Calculated properties

formula, space group, case, theory, remark, result
B1 magnesium monoxide, -, "Ga-H pair (Ga_Mg–H_i), charge -1, spin 1/2, about C3v symmetry, nucleus: Mg with 6 O at 1.94 to 2.13 Å, 4.21 Å from the atom with the most spin, mean of 3 alike", DD-PBE0 on HSE06 geometries, this charge is never the stable one; the isotropic part lacks core polarization, isotropic hyperfine constant a(²⁵Mg) -2.53 MHz; anisotropic ²⁵Mg hyperfine coupling constant b (A∥ = a + 2b) -0.15 MHz
aqueous reaction H2O + H16Ge10O2 (SMILES [OH][Ge]1([OH])[GeH]2[GeH2][GeH]3[GeH2][GeH]([GeH2]2)[GeH2][GeH]1[GeH2]3) → H18Ge10O3 (SMILES [OH][Ge]([OH])([OH])[GeH]1[GeH2][GeH]2[GeH2][GeH2][GeH2][GeH]([GeH2]2)[GeH2]1), -, "pure water as a continuum only, non-dissociated solutes at 1 mol/L", ωB97M-V/SMD//B3LYP-D4, checked against only a few measurements, ΔG at 25 °C 18.5 kJ mol⁻¹; Δ_rE (electronic) -5.0 kJ mol⁻¹
hafnium zirconate, "Pc, No. 7", "La-W pair (La_Zr–W_Hf), polar orthorhombic phase, Hf and Zr in alternate (001) planes, charge -1, spin 1, about C1 symmetry, nucleus: La with 8 O at 2.24 to 2.90 Å, part of the defect, 3.76 Å from the atom with the most spin", PBEsol on HSE06 geometries, -, net spin within the atom's Voronoi cell 0.009 electrons
gas-phase ligand exchange PtH2(CH3)Cp + SiH4 → PtH3Cp + SiH3CH3, -, -, PBE0-D3(BJ)//ωB97X-D3(BJ), not checked against measurements, molar reaction enthalpy Δ_rH at T = 298 K -68.3 kJ mol⁻¹
reaction HCOOH* → HCO* + OH* on Ir(111) precovered with 1.9 hfac per nm², -, "1.61 nm² cell, hfac: hexafluoroacetylacetonate", r2SCAN+rVV10//rev-vdW-DF2, the same calculation in rev-vdW-DF2 missed its lab check on clean surfaces' barriers, E_a from the adsorbed reactant 0.33 eV
am-Ga2O3, -, "O atom (bonded to 2 Ga; 3.31 Å from the defect) at an O vacancy holding one H (charge -1; as H on metal; the missing O was bonded to 3 Ga; nearest metals Ga at 1.4 Å, Ga at 1.7 Å, Ga at 2.1 Å, Ga at 3.1 Å and Ga at 3.5 Å)", LAK on r2SCAN geometries, such values missed their lab check; a learned potential made the glass; metals trap two of the electrons, ¹⁷O NMR quadrupolar coupling parameter C_Q -4.48 MHz
gaseous Ga(vinyl), -, name: vinylgallium, binary-encounter-Bethe (BEB) theory on G0W0 levels//ωB97X-D3(BJ), not checked against measurements, "σ_ion (total, electron impact, 70 eV) 8.98 Å²; σ_ion (total, electron impact, 100 eV) 8.60 Å²; σ_ion (total, electron impact, 200 eV) 6.85 Å²; σ_ion (total, electron impact, 500 eV) 4.20 Å²; σ_ion (total, electron impact, 1000 eV) 2.64 Å²"
m-HfO2(010) between Pt(111) electrodes, -, "O vacancy (4.1 Å into the monoclinic HfO2(010) from the electrode's outer plane; nearest its centre are O at 0.5 Å, Hf at 1.9 Å and Hf at 2.2 Å) in a stack", PBEsol on r2SCAN geometries, atoms' shifts narrowly missed their lab check; one small model of the interface; atoms move off their sites; the defect has rebonded away from its first site, defect-induced initial-state O 1s core-level shift for one atom 0.5 Å from the defect center -0.01 eV; defect-induced initial-state Hf 4f core-level shift for one atom 1.9 Å from the defect center 0.46 eV; defect-induced initial-state Hf 4f core-level shift for one atom 2.2 Å from the defect center 0.49 eV; defect-induced initial-state Hf 4f core-level shift for one atom 2.3 Å from the defect center 0.16 eV; defect-induced initial-state O 1s core-level shift for one atom 2.4 Å from the defect center 0.19 eV; defect-induced initial-state O 1s binding-energy shift for one atom 2.6 Å from the defect center (lower-valued of 2 site types at that distance) -0.13 eV
"amorphous Si2N2O surface with 1.7 NH2/nm², 3.4 OH/nm² and 3.4 NH/nm²", -, "etch step (*NH)2(*O)Si(OH) + HF(g) + H2O(g) → (*NH)(*O)SiF(OH) + *NH2 + H2O(g) (HF breaking the Si-N back bond, with H2O as the proton's relay), Si site, starting coordination 2 O (1.62, 1.66 Å) + 2 N (1.70, 1.73 Å), rupture of the 1.73 Å bond, lateral cell area 1.18 nm²", transition-state theory on RPBE//r2SCAN+rVV10, "r2SCAN+rVV10 missed its lab check on barriers; a higher saddle may lie on the way; its edge-sharing tetrahedra may be unusually reactive; one patch of a glass that a learned potential made; one site of one small amorphous model; the surface is metastable, as it has a lower form", log₁₀ of the surface reaction rate constant k (s⁻¹) from the adsorbed state at 25 °C -16.3; log₁₀ of the surface reaction rate constant k (s⁻¹) from the adsorbed state at 250 °C -4.8; log₁₀ of the surface reaction rate constant k (s⁻¹) from the adsorbed state at 600 °C 1.3
nitrogen on the oxygen site near the Al2O3/Al0.25Ga0.75N(0001) interface, -, "Al2O3/Al0.25Ga0.75N interface #2 (N-polar, (000-1)), 1.7 Å on the amorphous Al2O3 side, bonded to 3 Al", HSE06, one site in one model; shallow levels aren't counted; includes a wider rearrangement of the stack; the defect moves or rebonds away from this site, equilibrium trap charge state with the Fermi level at E_v of Al0.25Ga0.75N 2 e; stable charge q at the Al0.25Ga0.75N conduction-band edge Fermi level position -1 e
structurally amorphous Mo60N15O25, -, melt-quench model, PBEsol, a learned potential made the glass, dens. 8.44 g/cc
(0001) surface of β-Si3N4 bearing 6.0 NH2 and 6.0 NH per square nanometer, -, "band of the Si-N stretch of NH2 bonded to Hf and Si (3 modes per cell) at the reacting site after the step N-H* + HfI4 → N-HfI3* + HI, cell area 1.5 nm²", PBEsol, such values missed their lab check in r2SCAN+rVV10; the product may have lower forms, intensity-weighted average harmonic wavenumber 799 cm^-1
As-vacancy defect near the interface of pseudomorphically strained Al0.25Ga0.75As on GaAs(001), -, "7.8 Å into the Al0.25Ga0.75As from interface 2, at a site bonded to 1 Al + 3 Ga, Fermi level at the VBM of GaAs, against grey As", r²SCAN, one site in one model; not converged with the cell's size; not checked against measurements, defect formation energy E_f for q = -2 5.08 eV; defect formation energy E_f for q = -3 5.91 eV
N on O's site near the interface of amorphous HfO2 on amorphous InGaZn4O7, -, "0.7 Å into the amorphous HfO2 from interface 2, at a site bonded to 3 Hf", r²SCAN, one site in one model; not converged with the cell's size; the same calculation in HSE06 missed its lab check, effective correlation energy U for defect charge q = 0 -0.20 eV
SiO2/Si(110) stack, -, Si atom (bonded to 1 O at 1.66 Å and 3 Si at 2.34 to 2.40 Å; 5.3 Å from the defect's centre; 0.7 Å into the Si from the interface) at interstitial H (charge +1; 0.1 Å into the amorphous SiO2 from the interface) in a stack, r2SCAN ΔSCF on HSE06 geometries, atoms' shifts narrowly missed their lab check; one small model of the interface; the frozen core made Si's shifts 12% too large in test molecules, silicon 2p core-electron binding energy relative to its average inside the Si with the defect absent 1.26 eV
"hydroxylated wurtzite ZnO(10-10), with 3.0 terminal OH, 3.0 bridging OH and 3.0 H2O per nm²", -, "etch step *Zn + *OH + HBr(g) → *Zn-Br + H2O(g) (HBr turning OH into H2O), 1.34 nm² surface cell", rev-vdW-DF2//r2SCAN+rVV10, not checked against measurements, energy of reaction for infinitely separated reactants and products -0.95 eV; adsorbed product complex energy with respect to the isolated reactants -1.40 eV; E_des of the gaseous product 0.44 eV